Relaxed structures from a DFT study of As at the coincidence interface of Mo(001) with TiN(001)

They can include metastable forms and reference structures, such as a clean host or a free molecule. Learned potentials proposed many of the starting structures, and made any amorphous part.

A periodic cell (AsMo73N36Ti36), relaxed in r2SCAN with the first 26 atoms held:
146
Lattice="6.3013 6.3013 0 -6.3013 6.3013 0 -0.3913 -0.3913 23.6406" pbc="T T T"
Ti 0.128 2.231 19.224
N -2.032 6.373 19.151
Ti 2.118 4.221 19.257
N -4.114 4.291 19.339
Ti 0.077 6.375 19.267
Ti -2.03 8.482 19.267
Ti 2.101 8.51 19.252
Ti 0.106 10.506 19.252
Ti -2.035 4.213 19.351
N 0.045 4.298 19.352
N 4.235 4.281 19.358
N 2.178 6.338 19.358
Ti -4.191 6.37 19.351
Ti 4.269 6.372 19.354
N 0.043 8.448 19.354
N -4.107 8.45 19.352
N 0.029 0.049 19.465
N -2.054 2.132 19.465
Mo -3.588 4.816 21.495
Mo -0.289 4.812 21.5
Mo 2.977 5.08 21.509
Mo -3.592 8.115 21.5
Mo -0.277 8.128 21.508
Mo -0.518 1.585 21.584
Mo 3.044 7.966 21.555
Mo -0.438 11.449 21.555
Mo 0.054 2.156 0.99
Mo -3.102 5.303 0.968
Mo 0.042 5.307 0.968
Mo 3.18 5.283 0.973
Mo -3.096 8.446 0.97
Mo 0.036 8.439 0.963
Mo 3.177 8.454 0.992
Mo 0.05 11.582 0.991
Mo -1.54 3.722 2.522
Mo 1.613 3.714 2.517
Mo -4.684 6.863 2.522
Mo -1.539 6.866 2.498
Mo 1.607 6.86 2.515
Mo -1.542 10.011 2.516
Mo 1.61 10.013 2.538
Mo 4.76 6.863 2.583
Mo 0.026 2.129 4.122
Mo -3.118 5.286 4.102
Mo 0.031 5.288 4.114
Mo 3.18 5.282 4.125
Mo -3.118 8.434 4.115
Mo 0.026 8.431 4.112
Mo 3.17 8.433 4.13
Mo 0.029 11.574 4.13
Mo -1.544 6.859 5.646
Mo -1.567 3.697 5.662
Mo 1.594 3.697 5.667
Mo -4.708 6.837 5.661
Mo 1.611 6.842 5.679
Mo 4.743 6.844 5.709
Mo -1.56 10.014 5.679
Mo 1.585 9.987 5.671
Mo 0.014 2.116 7.205
Mo -3.098 5.306 7.169
Mo 3.172 5.272 7.246
Mo -0.008 8.396 7.192
Mo 0.024 5.308 7.258
Mo -3.095 8.427 7.258
Mo 3.092 8.44 7.308
Mo 0.037 11.493 7.311
Mo -1.429 3.61 8.748
Mo -4.793 6.975 8.748
Mo 1.452 3.555 8.756
Mo 4.874 6.976 8.764
Mo 1.718 6.663 8.862
Mo -1.566 6.838 8.874
Mo -1.742 10.123 8.865
As -4.125 4.282 9.238
Mo 0.347 8.751 9.75
Mo 0.043 2.141 10.57
Mo 0.064 5.758 10.644
Mo -2.65 8.465 10.642
Mo 2.824 8.43 10.681
Mo 0.025 11.224 10.687
Mo 2.269 4.373 11.005
Mo 4.102 6.205 11.019
Mo -2.121 4.421 11.051
Mo -3.985 6.283 11.053
Ti 0.097 8.501 12.381
N 0.076 6.396 12.8
N -2.009 8.48 12.799
N 2.174 8.477 12.825
N 0.072 10.578 12.825
N 0.065 2.168 12.902
Ti 0.064 0.129 12.985
Ti -1.975 2.168 12.983
Ti 2.11 2.18 12.988
Ti -4.183 4.22 13.015
Ti 0.077 4.211 12.986
N 2.17 4.273 13.035
Ti -1.962 6.442 13.01
Ti 2.116 6.428 13.005
Ti -1.978 10.52 13.005
N -2.026 4.279 13.052
N -4.127 6.379 13.053
N 4.265 6.368 13.052
N -2.046 2.169 15.093
Ti 0.064 2.168 15.123
N -4.132 4.273 15.078
Ti -2.028 4.268 15.056
N 0.067 4.284 15.079
Ti 2.165 4.268 15.069
N 4.269 4.274 15.073
N -6.236 6.359 15.093
Ti -4.137 6.375 15.056
N -2.033 6.372 15.053
Ti 0.071 6.409 15.051
N 2.17 6.373 15.073
Ti 4.269 6.371 15.074
N -4.121 8.471 15.079
Ti -1.996 8.476 15.051
N 0.071 8.475 15.052
Ti 2.138 8.472 15.063
Ti 0.066 10.542 15.062
Ti 0.044 0.062 17.249
Ti -2.042 2.148 17.249
N 0.061 2.165 17.193
Ti -4.122 4.284 17.185
N -2.04 4.254 17.211
Ti 0.044 4.286 17.198
N 2.163 4.267 17.187
Ti 4.264 4.293 17.203
N -4.151 6.366 17.212
Ti -2.045 6.359 17.187
N 0.07 6.37 17.181
Ti 2.189 6.368 17.201
N 4.267 6.371 17.229
Ti -4.12 8.449 17.198
N -2.035 8.475 17.181
Ti 0.051 8.456 17.204
N 2.163 8.468 17.182
N 0.063 10.568 17.181
Mo -1.921 6.487 22.941
Mo 1.231 3.336 22.987
Mo -1.917 3.36 23.026
Mo -5.047 6.489 23.026
Mo 1.214 6.49 22.983
Mo -1.916 9.62 22.984
Mo 1.226 9.63 22.999
Mo 4.376 6.48 23.175

A periodic cell (AsMo73N36Ti36), relaxed in r2SCAN with the first 26 atoms held:
146
Lattice="6.3013 6.3013 0 -6.3013 6.3013 0 -0.3913 -0.3913 23.6406" pbc="T T T"
Ti 0.128 2.231 19.224
N -2.032 6.373 19.151
Ti 2.118 4.221 19.257
N -4.114 4.291 19.339
Ti 0.077 6.375 19.267
Ti -2.03 8.482 19.267
Ti 2.101 8.51 19.252
Ti 0.106 10.506 19.252
Ti -2.035 4.213 19.351
N 0.045 4.298 19.352
N 4.235 4.281 19.358
N 2.178 6.338 19.358
Ti -4.191 6.37 19.351
Ti 4.269 6.372 19.354
N 0.043 8.448 19.354
N -4.107 8.45 19.352
N 0.029 0.049 19.465
N -2.054 2.132 19.465
Mo -3.588 4.816 21.495
Mo -0.289 4.812 21.5
Mo 2.977 5.08 21.509
Mo -3.592 8.115 21.5
Mo -0.277 8.128 21.508
Mo -0.518 1.585 21.584
Mo 3.044 7.966 21.555
Mo -0.438 11.449 21.555
Mo 0.066 2.173 0.993
Mo -3.09 5.319 0.979
Mo 0.05 5.322 0.97
Mo 3.192 5.3 0.979
Mo -3.083 8.461 0.976
Mo 0.046 8.455 0.976
Mo 3.19 8.474 0.992
Mo 0.062 11.596 0.996
Mo 1.628 3.74 2.519
Mo -4.665 6.885 2.539
Mo -1.522 6.89 2.51
Mo 1.619 6.888 2.533
Mo -1.525 10.032 2.527
Mo 1.626 10.038 2.537
Mo -1.527 3.749 2.551
Mo 4.776 6.888 2.575
Mo 0.052 2.167 4.11
Mo -3.1 5.316 4.131
Mo 0.05 5.325 4.119
Mo 3.2 5.312 4.134
Mo -3.091 8.464 4.136
Mo 0.047 8.467 4.139
Mo 3.19 8.467 4.127
Mo 0.053 11.607 4.144
Mo 1.637 3.75 5.655
Mo -1.538 3.752 5.687
Mo -4.662 6.875 5.677
Mo -1.531 6.896 5.696
Mo 1.627 6.892 5.684
Mo 4.765 6.878 5.674
Mo -1.533 10.05 5.702
Mo 1.619 10.047 5.702
Mo 0.069 2.148 7.166
Mo -3.088 5.304 7.327
Mo 3.189 5.324 7.288
Mo 0.023 5.352 7.271
Mo -3.073 8.486 7.297
Mo 0.044 8.468 7.263
Mo 3.167 8.494 7.272
Mo 0.03 11.592 7.298
Mo 1.474 3.666 8.732
Mo -4.778 6.997 8.728
Mo 4.852 7.045 8.737
As -1.348 3.574 8.765
Mo 1.693 6.826 8.83
Mo -1.594 6.831 8.896
Mo 1.687 10.109 8.894
Mo -1.636 10.151 8.876
Mo -0.026 8.547 10.068
Mo 0.119 2.087 10.564
Mo -2.828 8.485 10.554
Mo 0.034 11.342 10.552
Mo 0.141 5.937 10.807
Mo 2.589 8.383 10.806
Mo -2.166 4.377 10.951
Mo 2.253 4.433 11.004
Mo -3.965 6.176 10.974
Mo 4.089 6.265 11.01
Ti 0.067 8.46 12.703
N -2.069 8.462 12.831
N 0.061 2.15 12.874
N 0.063 6.356 12.899
N 2.165 8.456 12.911
N 0.055 10.588 12.851
Ti 0.063 0.101 12.958
Ti -1.987 2.159 12.981
Ti 2.113 2.155 12.962
Ti -4.196 4.21 12.982
Ti 0.06 4.202 12.983
N -2.037 4.255 12.984
N 2.162 4.259 13.032
N -4.138 6.355 13.003
Ti -1.993 6.414 12.971
Ti 2.122 6.399 13.04
N 4.262 6.358 13.037
Ti -1.979 10.498 12.979
Ti -2.039 4.255 15.025
Ti -4.144 6.357 15.046
N -2.045 6.358 15.033
Ti 0.054 6.38 15.039
N 0.056 8.466 15.017
N -2.049 2.158 15.085
Ti 0.06 2.158 15.11
Ti 2.16 4.247 15.07
N -4.139 4.263 15.063
N 0.058 4.268 15.073
N 4.262 4.262 15.065
N -6.238 6.352 15.082
N 2.162 6.36 15.09
Ti 4.274 6.36 15.072
N -4.133 8.455 15.068
Ti -2.028 8.468 15.05
Ti 2.14 8.469 15.063
Ti 0.055 10.547 15.077
Ti 0.043 0.057 17.247
Ti -2.046 2.143 17.241
N 0.057 2.159 17.185
N -2.044 4.249 17.2
Ti -4.122 4.28 17.188
Ti 0.037 4.281 17.193
N 2.159 4.26 17.187
Ti 4.261 4.288 17.203
N -4.154 6.359 17.204
Ti -2.051 6.351 17.189
N 0.065 6.364 17.181
Ti 2.188 6.362 17.21
N 4.265 6.366 17.228
Ti -4.123 8.441 17.196
N -2.04 8.468 17.18
Ti 0.045 8.45 17.194
N 2.159 8.463 17.183
N 0.061 10.564 17.183
Mo -1.915 6.493 22.947
Mo 1.24 3.346 22.991
Mo -1.91 3.367 23.038
Mo -5.039 6.497 23.028
Mo 1.22 6.498 22.992
Mo -1.908 9.628 22.985
Mo 1.231 9.638 23.002
Mo 4.382 6.488 23.177

A periodic cell (AsMo73N36Ti36), relaxed in r2SCAN with the first 26 atoms held:
146
Lattice="6.3013 6.3013 0 -6.3013 6.3013 0 -0.3913 -0.3913 23.6406" pbc="T T T"
Ti 0.128 2.231 19.224
N -2.032 6.373 19.151
Ti 2.118 4.221 19.257
N -4.114 4.291 19.339
Ti 0.077 6.375 19.267
Ti -2.03 8.482 19.267
Ti 2.101 8.51 19.252
Ti 0.106 10.506 19.252
Ti -2.035 4.213 19.351
N 0.045 4.298 19.352
N 4.235 4.281 19.358
N 2.178 6.338 19.358
Ti -4.191 6.37 19.351
Ti 4.269 6.372 19.354
N 0.043 8.448 19.354
N -4.107 8.45 19.352
N 0.029 0.049 19.465
N -2.054 2.132 19.465
Mo -3.588 4.816 21.495
Mo -0.289 4.812 21.5
Mo 2.977 5.08 21.509
Mo -3.592 8.115 21.5
Mo -0.277 8.128 21.508
Mo -0.518 1.585 21.584
Mo 3.044 7.966 21.555
Mo -0.438 11.449 21.555
Mo 0.072 2.168 0.986
Mo -3.084 5.315 0.971
Mo 0.06 5.32 0.967
Mo 3.198 5.294 0.975
Mo -3.077 8.457 0.97
Mo 0.051 8.451 0.97
Mo 3.194 8.466 0.99
Mo 0.068 11.593 0.991
Mo -1.514 3.739 2.518
Mo 1.64 3.733 2.513
Mo -4.655 6.879 2.521
Mo -1.511 6.884 2.5
Mo 1.63 6.88 2.52
Mo -1.516 10.026 2.524
Mo 1.634 10.03 2.526
Mo 4.786 6.879 2.568
Mo 0.066 2.156 4.106
Mo -3.089 5.308 4.118
Mo 0.064 5.314 4.118
Mo 3.211 5.304 4.128
Mo -3.079 8.458 4.126
Mo 0.061 8.456 4.135
Mo 3.205 8.455 4.127
Mo 0.06 11.597 4.134
Mo -1.514 3.732 5.647
Mo 1.652 3.742 5.66
Mo -4.664 6.88 5.657
Mo -1.514 6.88 5.673
Mo 1.642 6.878 5.687
Mo 4.777 6.866 5.678
Mo -1.511 10.031 5.71
Mo 1.639 10.032 5.678
Mo 0.055 2.165 7.17
Mo -3.076 5.297 7.236
Mo 0.069 5.345 7.268
Mo 3.217 5.301 7.288
Mo -3.058 8.451 7.279
Mo 0.062 8.455 7.266
Mo 3.177 8.451 7.266
Mo 0.071 11.579 7.281
Mo -1.386 3.608 8.719
Mo 1.516 3.611 8.731
Mo -4.765 6.988 8.699
Mo 4.912 7.005 8.735
Mo -1.573 6.79 8.823
Mo 1.736 10.096 8.817
Mo 1.73 6.792 8.873
Mo -1.617 10.137 8.929
Mo 0.03 8.498 10.007
Mo 0.009 2.204 10.53
As -3.778 5.998 10.64
Mo -2.817 8.427 10.616
Mo 0.098 11.338 10.621
Mo 0.073 5.741 10.677
Mo 2.783 8.454 10.675
Mo -2.091 4.302 11.006
Mo 2.294 4.376 11.005
Mo 4.146 6.225 11.01
Ti 0.081 8.444 12.567
N 0.048 6.348 12.831
N -2.064 8.45 12.801
N 2.174 8.47 12.846
N 0.069 10.585 12.819
N 0.066 2.147 12.886
Ti 0.092 0.108 13.004
Ti 2.107 2.126 13.009
Ti -1.981 2.151 12.985
Ti 0.068 4.198 12.987
Ti -4.193 4.303 12.974
N -2.036 4.254 13.036
N 2.165 4.26 13.03
Ti -2.085 6.41 12.962
Ti 2.112 6.412 13.012
N 4.262 6.356 13.035
Ti -1.972 10.493 12.964
N -4.168 6.384 13.155
Ti -2.048 4.261 15.046
N -2.041 6.363 15.034
Ti 0.057 6.388 15.027
Ti -2.015 8.461 15.031
N 0.059 8.464 15.014
N -2.053 2.161 15.091
Ti 0.055 2.164 15.12
N -4.144 4.259 15.064
N 0.056 4.272 15.078
Ti 2.163 4.26 15.063
N -6.249 6.35 15.102
Ti -4.148 6.36 15.135
N 2.159 6.364 15.069
Ti 4.26 6.359 15.065
N -4.131 8.465 15.088
Ti 2.132 8.469 15.055
Ti 0.059 10.534 15.057
N -2.038 10.561 15.06
Ti -2.048 2.142 17.247
N 0.055 2.161 17.195
Ti -4.124 4.271 17.197
N -2.045 4.25 17.206
Ti 0.039 4.284 17.196
N 2.16 4.264 17.186
Ti 4.26 4.289 17.207
N -4.155 6.36 17.241
Ti -2.041 6.353 17.195
N 0.065 6.367 17.176
Ti 2.183 6.363 17.192
N 4.26 6.366 17.227
Ti -4.122 8.449 17.199
N -2.038 8.47 17.175
Ti 0.045 8.451 17.197
N 2.157 8.462 17.178
N 0.059 10.561 17.178
Ti 0.031 0.056 17.25
Mo -1.912 6.492 22.942
Mo 1.244 3.343 22.986
Mo -1.907 3.367 23.024
Mo -5.036 6.494 23.024
Mo 1.224 6.496 22.986
Mo -1.905 9.626 22.988
Mo 1.235 9.634 22.994
Mo 4.385 6.485 23.173

A periodic cell (AsMo73N36Ti36), relaxed in r2SCAN with the first 26 atoms held:
146
Lattice="6.3013 6.3013 0 -6.3013 6.3013 0 -0.3913 -0.3913 23.6406" pbc="T T T"
Ti 0.128 2.231 19.224
N -2.032 6.373 19.151
Ti 2.118 4.221 19.257
N -4.114 4.291 19.339
Ti 0.077 6.375 19.267
Ti -2.03 8.482 19.267
Ti 2.101 8.51 19.252
Ti 0.106 10.506 19.252
Ti -2.035 4.213 19.351
N 0.045 4.298 19.352
N 4.235 4.281 19.358
N 2.178 6.338 19.358
Ti -4.191 6.37 19.351
Ti 4.269 6.372 19.354
N 0.043 8.448 19.354
N -4.107 8.45 19.352
N 0.029 0.049 19.465
N -2.054 2.132 19.465
Mo -3.588 4.816 21.495
Mo -0.289 4.812 21.5
Mo 2.977 5.08 21.509
Mo -3.592 8.115 21.5
Mo -0.277 8.128 21.508
Mo -0.518 1.585 21.584
Mo 3.044 7.966 21.555
Mo -0.438 11.449 21.555
Mo 0.07 2.173 0.983
Mo -3.085 5.32 0.968
Mo 0.057 5.324 0.963
Mo 3.196 5.298 0.97
Mo -3.079 8.461 0.965
Mo 0.051 8.455 0.963
Mo 3.193 8.471 0.987
Mo 0.067 11.597 0.986
Mo -1.517 3.746 2.512
Mo 1.637 3.74 2.502
Mo -4.659 6.887 2.512
Mo -1.514 6.889 2.491
Mo 1.627 6.888 2.509
Mo -1.516 10.031 2.509
Mo 1.633 10.037 2.519
Mo 4.784 6.886 2.56
Mo 0.061 2.165 4.104
Mo -3.089 5.314 4.116
Mo 0.06 5.322 4.113
Mo 3.21 5.312 4.117
Mo -3.082 8.464 4.113
Mo 0.06 8.463 4.122
Mo 3.203 8.465 4.123
Mo 0.061 11.607 4.123
Mo -1.523 3.748 5.645
Mo 1.648 3.75 5.637
Mo -4.656 6.88 5.643
Mo -1.514 6.889 5.674
Mo 1.64 6.89 5.676
Mo 4.776 6.879 5.662
Mo -1.513 10.043 5.677
Mo 1.636 10.04 5.683
Mo 0.064 2.167 7.136
Mo -3.086 5.315 7.248
Mo 3.218 5.318 7.246
Mo 0.061 8.464 7.248
Mo 0.064 5.357 7.259
Mo -3.044 8.466 7.257
Mo 3.176 8.466 7.266
Mo 0.063 11.58 7.265
Mo -1.427 3.663 8.701
Mo 1.571 3.67 8.683
Mo -4.737 6.972 8.695
Mo 4.88 6.98 8.717
Mo -1.598 6.804 8.839
Mo 1.723 6.807 8.832
Mo -1.596 10.127 8.833
Mo 1.723 10.124 8.838
As 0.097 2.191 10.128
Mo 0.056 8.46 10.062
Mo 0.068 5.814 10.681
Mo -2.597 8.471 10.677
Mo 2.708 8.459 10.683
Mo 0.056 11.112 10.684
Mo -2.206 4.417 10.975
Mo 2.308 4.412 10.981
Mo -3.991 6.201 10.976
Mo 4.096 6.196 10.983
Ti 0.059 8.463 12.655
N 0.057 6.345 12.858
N -2.06 8.462 12.856
N 2.172 8.459 12.875
N 0.054 10.577 12.875
Ti 0.054 0.126 12.997
Ti -1.979 2.158 12.997
N 0.049 2.153 13.029
Ti 2.084 2.16 12.999
Ti -4.202 4.203 13.019
Ti 0.056 4.188 12.999
N -2.047 4.262 13.004
N 2.158 4.261 13.017
N -4.144 6.359 13.005
Ti -1.987 6.418 13.004
Ti 2.102 6.416 13.02
N 4.254 6.357 13.016
Ti -1.99 10.507 13.019
Ti -2.036 4.25 15.045
Ti -4.156 6.368 15.045
N -2.049 6.357 15.044
Ti 0.058 6.385 15.045
Ti -2.02 8.464 15.044
N 0.057 8.462 15.029
N -2.057 2.159 15.096
Ti 2.146 4.25 15.064
N -4.14 4.265 15.074
N 0.054 4.273 15.083
N 4.255 4.265 15.075
N -6.246 6.349 15.097
N 2.162 6.359 15.075
Ti 4.268 6.37 15.064
N -4.133 8.459 15.083
Ti 2.132 8.463 15.071
Ti 0.057 10.538 15.07
Ti 0.055 2.16 15.166
Ti 0.04 0.052 17.249
Ti -2.052 2.143 17.249
N 0.055 2.159 17.214
N -2.046 4.25 17.212
Ti -4.127 4.279 17.183
Ti 0.037 4.286 17.199
N 2.158 4.262 17.189
Ti 4.259 4.288 17.202
N -4.155 6.359 17.212
Ti -2.052 6.353 17.187
N 0.064 6.365 17.182
Ti 2.183 6.363 17.201
N 4.26 6.365 17.23
Ti -4.12 8.442 17.199
Ti 0.045 8.449 17.205
N -2.04 8.47 17.181
N 2.158 8.463 17.185
N 0.058 10.562 17.185
Mo -1.911 6.494 22.938
Mo 1.243 3.346 22.982
Mo -1.908 3.369 23.02
Mo -5.037 6.498 23.019
Mo 1.224 6.499 22.98
Mo -1.905 9.629 22.98
Mo 1.233 9.638 22.992
Mo 4.385 6.489 23.169

A slab (AsMo73N36Ti36), relaxed in r2SCAN with the first 26 atoms held:
146
Lattice="6.3013 6.3013 0 -6.3013 6.3013 0 0 0 35.49" pbc="T T F"
Ti 0.128 2.231 12.841
N -2.032 6.373 12.768
Ti 2.118 4.221 12.874
Ti 0.077 6.375 12.884
Ti -2.03 8.482 12.884
Ti 2.101 8.51 12.869
Ti 0.106 10.506 12.869
Ti -2.035 4.213 12.968
N -4.114 4.291 12.956
N 0.045 4.298 12.969
N 4.235 4.281 12.975
N 2.178 6.338 12.975
Ti -4.191 6.37 12.968
Ti 4.269 6.372 12.971
N 0.043 8.448 12.971
N -4.107 8.45 12.969
N 0.029 0.049 13.082
N -2.054 2.132 13.082
Mo -3.588 4.816 15.112
Mo -0.289 4.812 15.117
Mo 2.977 5.08 15.126
Mo -3.592 8.115 15.117
Mo -0.277 8.128 15.126
Mo -0.518 1.585 15.201
Mo 3.044 7.966 15.172
Mo -0.438 11.449 15.172
N 0.052 2.156 6.526
N -2.043 4.259 6.495
N 2.16 4.264 6.509
N -4.146 6.362 6.495
N 0.057 6.361 6.499
N 4.257 6.361 6.512
N -2.044 8.463 6.499
N 2.162 8.458 6.517
N 0.053 10.567 6.517
Ti 0.056 0.059 6.685
Ti -2.045 2.161 6.684
Ti 2.157 2.158 6.675
Ti -4.143 4.262 6.677
Ti 0.055 4.262 6.675
Ti 4.256 4.261 6.679
Ti -2.045 6.361 6.652
Ti 2.158 6.36 6.679
Ti 0.055 8.46 6.673
N -2.045 6.36 8.646
N 0.056 0.06 8.691
N -2.043 2.16 8.691
Ti 0.06 2.164 8.717
N -4.142 4.264 8.68
Ti -2.045 4.257 8.668
N 0.053 4.262 8.674
Ti 2.15 4.254 8.69
N 4.259 4.261 8.679
Ti -4.149 6.36 8.669
Ti 0.061 6.362 8.677
N 2.157 6.362 8.679
Ti 4.259 6.363 8.692
N -4.143 8.458 8.675
Ti -2.043 8.465 8.677
N 0.055 8.46 8.669
Ti 2.151 8.468 8.702
Ti 0.062 10.556 8.701
Ti 0.039 0.058 10.83
Ti -2.046 2.143 10.833
N 0.057 2.161 10.809
N -2.043 4.249 10.832
Ti -4.12 4.285 10.791
Ti 0.037 4.279 10.782
N 2.155 4.259 10.808
Ti 4.254 4.294 10.809
Ti -2.057 6.348 10.799
N -4.156 6.362 10.831
N 0.064 6.363 10.81
Ti 2.19 6.358 10.807
Ti -4.126 8.443 10.782
N -2.042 8.47 10.81
Ti 0.046 8.452 10.77
N 2.158 8.463 10.813
N 0.058 10.563 10.813
N 4.263 6.367 10.853
Mo 1.242 3.344 16.614
Mo -1.915 6.488 16.565
Mo 1.223 6.496 16.614
Mo -1.907 9.626 16.615
Mo 1.232 9.635 16.626
Mo -1.909 3.363 16.655
Mo -5.04 6.494 16.656
Mo 4.382 6.484 16.808
Mo -3.481 4.921 18.234
Mo -0.338 4.927 18.23
Mo 2.801 4.904 18.234
Mo -3.476 8.066 18.229
Mo -0.345 8.059 18.227
Mo 2.794 8.076 18.247
Mo -0.328 11.199 18.249
Mo -0.326 1.776 18.256
Mo -1.914 3.346 19.807
Mo 1.238 3.337 19.794
Mo -5.056 6.487 19.81
Mo -1.913 6.489 19.769
Mo 1.23 6.485 19.795
Mo -1.917 9.631 19.793
Mo 1.236 9.638 19.809
Mo 4.388 6.486 19.854
Mo -0.337 1.763 21.388
Mo -3.489 4.914 21.379
Mo -0.339 4.915 21.381
Mo 2.811 4.911 21.386
Mo -3.488 8.063 21.378
Mo -0.342 8.062 21.373
Mo 2.812 8.065 21.382
Mo -0.336 11.213 21.387
Mo 1.237 3.334 22.942
Mo -1.915 6.484 22.947
Mo -1.916 3.332 22.963
Mo -5.066 6.479 22.979
Mo 1.238 6.488 22.976
Mo 4.387 6.484 22.974
Mo -1.912 9.635 22.959
Mo 1.237 9.633 22.983
Mo -0.354 1.763 24.528
Mo -3.49 4.897 24.525
Mo -0.347 4.93 24.531
Mo 2.817 4.925 24.53
Mo -3.471 8.062 24.528
Mo -0.33 8.065 24.511
Mo 2.8 8.065 24.511
Mo -0.337 11.197 24.525
Mo -1.932 3.32 26.119
Mo 1.235 3.348 26.065
Mo -5.064 6.471 26.133
Mo -1.899 6.475 26.125
Mo 4.37 6.474 26.133
Mo -1.897 9.62 26.117
Mo 1.235 6.508 26.176
Mo 1.237 9.631 26.189
Mo -0.482 8.028 27.526
Mo 2.945 8.041 27.523
Mo -0.313 1.828 27.608
Mo -0.266 4.833 27.605
Mo 2.733 4.823 27.604
Mo -3.477 5.01 27.57
Mo -3.509 8.127 27.609
Mo -0.349 11.305 27.569
Mo 1.235 3.301 28.987
As -5.067 6.528 28.995

A slab (AsMo74N36Ti36), relaxed in r2SCAN with the first 26 atoms held:
147
Lattice="6.3013 6.3013 0 -6.3013 6.3013 0 0 0 35.49" pbc="T T F"
Ti 0.128 2.231 12.841
N -2.032 6.373 12.768
Ti 2.118 4.221 12.874
Ti 0.077 6.375 12.884
Ti -2.03 8.482 12.884
Ti 2.101 8.51 12.869
Ti 0.106 10.506 12.869
Ti -2.035 4.213 12.968
N -4.114 4.291 12.956
N 0.045 4.298 12.969
N 4.235 4.281 12.975
N 2.178 6.338 12.975
Ti -4.191 6.37 12.968
Ti 4.269 6.372 12.971
N 0.043 8.448 12.971
N -4.107 8.45 12.969
N 0.029 0.049 13.082
N -2.054 2.132 13.082
Mo -3.588 4.816 15.112
Mo -0.289 4.812 15.117
Mo 2.977 5.08 15.126
Mo -3.592 8.115 15.117
Mo -0.277 8.128 15.126
Mo -0.518 1.585 15.201
Mo 3.044 7.966 15.172
Mo -0.438 11.449 15.172
N 0.051 2.156 6.526
N -2.043 4.259 6.495
N 2.16 4.264 6.509
N -4.146 6.362 6.495
N 0.057 6.362 6.499
N 4.257 6.362 6.512
N -2.044 8.463 6.498
N 2.162 8.458 6.517
N 0.053 10.567 6.517
Ti 0.056 0.059 6.684
Ti -2.044 2.161 6.684
Ti 2.157 2.159 6.675
Ti -4.143 4.262 6.677
Ti 0.054 4.263 6.675
Ti 4.257 4.26 6.679
Ti -2.045 6.362 6.652
Ti 2.159 6.36 6.679
Ti 0.056 8.459 6.673
N -2.045 6.361 8.646
N 0.056 0.06 8.691
N -2.043 2.16 8.691
Ti 0.06 2.164 8.718
N 2.158 2.157 8.674
N -4.142 4.264 8.68
Ti -2.045 4.257 8.668
N 0.053 4.263 8.674
Ti 2.15 4.254 8.69
N 4.259 4.261 8.679
Ti -4.149 6.361 8.668
Ti 0.06 6.362 8.676
N 2.158 6.363 8.679
Ti 4.259 6.363 8.692
Ti -2.043 8.465 8.677
N 0.055 8.46 8.669
Ti 2.152 8.468 8.702
Ti 0.062 10.557 8.701
Ti 0.04 0.058 10.832
Ti -2.046 2.143 10.833
N 0.057 2.162 10.809
N -2.043 4.249 10.831
Ti -4.121 4.285 10.79
Ti 0.038 4.279 10.782
N 2.156 4.259 10.807
Ti 4.254 4.294 10.809
Ti -2.058 6.348 10.799
N -4.156 6.362 10.831
N 0.064 6.363 10.81
Ti 2.19 6.358 10.807
Ti -4.126 8.443 10.781
N -2.042 8.47 10.81
Ti 0.047 8.452 10.77
N 2.159 8.463 10.813
N 0.058 10.563 10.813
N 4.263 6.367 10.853
Mo 1.242 3.349 16.613
Mo -1.913 6.493 16.565
Mo 1.224 6.501 16.615
Mo -1.906 9.63 16.611
Mo 1.233 9.639 16.625
Mo -1.909 3.368 16.652
Mo -5.039 6.498 16.652
Mo 4.384 6.489 16.806
Mo -3.48 4.926 18.234
Mo -0.337 4.931 18.23
Mo 2.802 4.908 18.234
Mo -3.474 8.07 18.231
Mo -0.343 8.064 18.229
Mo 2.797 8.08 18.248
Mo -0.324 1.78 18.258
Mo -0.326 11.203 18.25
Mo 1.241 3.35 19.792
Mo -1.91 3.356 19.801
Mo -5.053 6.497 19.798
Mo -1.91 6.5 19.767
Mo 1.232 6.496 19.797
Mo -1.913 9.641 19.785
Mo 1.239 9.648 19.806
Mo 4.391 6.498 19.852
Mo -0.336 1.774 21.395
Mo -3.483 4.921 21.381
Mo -0.335 4.923 21.381
Mo 2.814 4.919 21.386
Mo -3.483 8.072 21.385
Mo -0.338 8.07 21.377
Mo 2.814 8.072 21.386
Mo -0.336 11.22 21.389
Mo 1.241 3.353 22.944
Mo -5.063 6.499 22.948
Mo -1.911 6.5 22.947
Mo -1.912 9.652 22.947
Mo -1.909 3.349 22.952
Mo 1.241 6.505 22.983
Mo 4.39 6.5 22.973
Mo 1.24 9.648 22.979
Mo -0.354 1.775 24.535
Mo -3.482 4.91 24.526
Mo -0.349 4.924 24.532
Mo 2.827 4.92 24.531
Mo -3.463 8.073 24.535
Mo -0.335 8.078 24.521
Mo 2.812 8.079 24.522
Mo -0.336 11.21 24.525
Mo -1.926 3.35 26.12
Mo 1.242 3.348 26.07
Mo -5.06 6.487 26.071
Mo -1.917 6.513 26.128
Mo 1.239 6.51 26.138
Mo 4.396 6.514 26.133
Mo -1.893 9.649 26.119
Mo 1.241 9.649 26.175
Mo -0.34 4.85 27.605
Mo 2.815 4.842 27.605
Mo -3.514 4.997 27.588
Mo -0.383 8.003 27.571
Mo 2.852 8.008 27.57
Mo -0.304 11.302 27.59
Mo -0.263 1.783 27.66
Mo -3.552 8.079 27.661
Mo 1.238 3.384 28.995
As 1.243 6.449 28.956
Mo -5.062 6.516 28.971
